Computed values

Compound	Space group	System	Method	Remark	Result
TaNbCTe	Imm2	-	PBE	doubtful	electronic DOS in a window of about ±0.2 eV centered on the Fermi energy 0.255 states/eV per atom
ordered HfTa0.5Nb0.5C2	C2/m, no. 12	-	PBE	-	electronic DOS in a window of about ±0.2 eV centered on the Fermi energy 0.302 states/eV per atom
InBi	F-43m, no. 216	-	LDA	doubtful	electronic DOS in a window of about ±0.2 eV centered on the Fermi energy 0.073 states/eV per atom
TaGe2 (001) surface	Fddd, no. 70	slab thickness = 8.9 Å	PBEsol	-	electronic DOS in a window of about ±0.2 eV centered on the Fermi energy 0.835 states/eV per atom
HfTaNbC3	Imm2	(010) surface, 9.0 Å film	PBE	-	electronic DOS in a window of about ±0.2 eV centered on the Fermi energy 0.225 states/eV per atom
Fe	-	(110)-oriented film, slab thickness of about 11 Å	LDA	doubtful	electronic DOS in a window of about ±0.2 eV centered on the Fermi energy 1.812 states/eV per atom
Heusler LaCu2In (110) surface	-	slab thickness = 9.6 Å	PBE+D4	-	electronic DOS in a window of about ±0.2 eV centered on the Fermi energy 0.707 states/eV per atom
NiSiAs (110) surface	F-43m, no. 216	slab thickness = 9.9 Å	revPBE	-	electronic DOS in a window of about ±0.2 eV centered on the Fermi energy 0.443 states/eV per atom
TiSe	Pnma	(001) surface, 12.5 Å film	PBE	doubtful: this method may have relaxed the cell to another structure than the given one	electronic DOS in a window of about ±0.2 eV centered on the Fermi energy 1.194 states/eV per atom
Zr2N (100) surface	P42/mnm, no. 136	slab thickness = 10.7 Å	PBEsol	-	electronic DOS in a window of about ±0.2 eV centered on the Fermi energy 0.898 states/eV per atom
Ca2AgGe	Amm2, no. 38	-	PBEsol	-	electronic DOS in a window of about ±0.2 eV centered on the Fermi energy 0.602 states/eV per atom; mean Fermi speed 3.783 10⁵ m/s
GeCSi6	Cm	(010) surface, 5.5 Å film	LDA	doubtful: the cells may differ in a second way, such as a distortion that only some of them made, so their differences needn't come from the stated change	electronic DOS in a window of about ±0.2 eV centered on the Fermi energy 0.271 states/eV per atom
MnP-type NiGe	-	-	LDA	-	electronic DOS in a window of about ±0.2 eV centered on the Fermi energy 0.304 states/eV per atom
L10 AuCu (110) surface	P4/mmm, no. 123	slab thickness = 10.3 Å	PBE	doubtful	electronic DOS in a window of about ±0.2 eV centered on the Fermi energy 0.368 states/eV per atom
ScZr2C3	I4/mmm, no. 139	-	PBE	-	electronic DOS in a window of about ±0.2 eV centered on the Fermi energy 0.340 states/eV per atom
TiWSi4	F222	(110) surface, 6.1 Å film	vdW-DF2	-	electronic DOS in a window of about ±0.2 eV centered on the Fermi energy 0.632 states/eV per atom
Pt4Pd	C2/m, no. 12	-	r2SCAN	-	electronic DOS in a window of about ±0.2 eV centered on the Fermi energy 1.721 states/eV per atom
Mo	Im-3m	(110) surface, 8.9 Å film	PBEsol	-	electronic DOS in a window of about ±0.2 eV centered on the Fermi energy 0.956 states/eV per atom
TiPtSe3Te	Cm, no. 8	isolated sheet, N = 4 layers	optB86b-vdW	-	electronic DOS in a window of about ±0.2 eV centered on the Fermi energy 0.270 states/eV per atom
ZrN (10-10) surface	P63/mmc, no. 194	slab thickness = 8.2 Å	PBE	-	electronic DOS in a window of about ±0.2 eV centered on the Fermi energy 0.376 states/eV per atom
rock-salt HfN (001) surface	-	slab thickness = 11.2 Å	PBE	-	electronic DOS in a window of about ±0.2 eV centered on the Fermi energy 0.312 states/eV per atom
Ni	-	(001)-oriented film, roughly 9 Å in thickness, outermost Ni sites occupied by Ru	PBE	-	electronic DOS in a window of about ±0.2 eV centered on the Fermi energy 1.577 states/eV per atom; spin polarization near the Fermi level -31.07 %; highest spin magnetic moment among all atomic sites 0.523 μB
TaN	-	(11-20) film, about 10 Å thick, with W for the outermost Ta	LDA	-	electronic DOS in a window of about ±0.2 eV centered on the Fermi energy 0.407 states/eV per atom
CuAl2 (010) surface	Cmmm, no. 65	slab thickness = 5.8 Å	PBEsol	-	electronic DOS in a window of about ±0.2 eV centered on the Fermi energy 0.363 states/eV per atom
ordered W0.75Mo0.25Si2 (010) surface	Immm, no. 71	slab thickness = 7.9 Å	r2SCAN	-	electronic DOS in a window of about ±0.2 eV centered on the Fermi energy 0.504 states/eV per atom
TiW (001) surface	P21/m, no. 11	slab thickness = 15.4 Å	r2SCAN	-	electronic DOS in a window of about ±0.2 eV centered on the Fermi energy 1.258 states/eV per atom
MoN (10-10) surface	P63/mmc, no. 194	slab thickness = 12.4 Å	PBEsol	-	electronic DOS in a window of about ±0.2 eV centered on the Fermi energy 0.532 states/eV per atom
CoAg	-	(11-20)-oriented film, film thickness ~8 Å, {110}-oriented with respect to the parent cubic axes, Rh in place of the outermost Ag	LDA	-	electronic DOS in a window of about ±0.2 eV centered on the Fermi energy 1.386 states/eV per atom; spin polarization near the Fermi level -74.60 %; highest spin magnetic moment among all atomic sites 1.937 μB
Ce2BiO2	I4/mmm	-	PBEsol	doubtful	electronic DOS in a window of about ±0.2 eV centered on the Fermi energy 1.995 states/eV per atom
FeSe	P4/nmm, no. 129	-	LDA	doubtful	electronic DOS in a window of about ±0.2 eV centered on the Fermi energy 0.747 states/eV per atom; mean Fermi speed 2.502 10⁵ m/s
ordered W0.5Mo0.5 (010) surface	Cmmm, no. 65	slab thickness = 9.0 Å	PBE	-	electronic DOS in a window of about ±0.2 eV centered on the Fermi energy 0.876 states/eV per atom
1T-TiSe2	-	-	r2SCAN	-	electronic DOS in a window of about ±0.2 eV centered on the Fermi energy 0.245 states/eV per atom; mean Fermi speed 3.930 10⁵ m/s